First-principles data

With DFT (LDA), we obtain for rhombohedral KF₃ (R3̄m) a theoretical lowest direct band-gap energy E_dir of 2.382 eV.
With SG4, we obtain for tetragonal SrPdP (I4₁md) a mean density of states in a window of roughly ±0.2 eV centred on E_F of 0.427 states/eV per atom, a VRH shear modulus G of 38.41 GPa, a Hill-averaged Young's modulus of 100.3 GPa, an elastic stiffness c11 of 120.2 GPa, an elastic stiffness c12 of 55.99 GPa and an elastic stiffness c13 of 67.55 GPa.
With AM05, we obtain for rhombohedral GaAlB₂N₄ (R3m) (at 9 GPa) a theoretical electronic band gap of 2.6 eV.
Calculations on LiInMn2Sn2 (Imma) with BEEF-vdW yield a magnetic moment of 1.1 μB/atom.